Computed values

formula & symmetry & functional & d(log moment)/d(log volume) & bulk modulus [GPa] \\
\hline
Ti$_2$FeGe$_2$ (titanium iron germanide) & P4/mbm & r²SCAN & 1.13 & 140 \\
LaY5Mg4 & P4/mmm & r²SCAN & 2.49 & 38.4 \\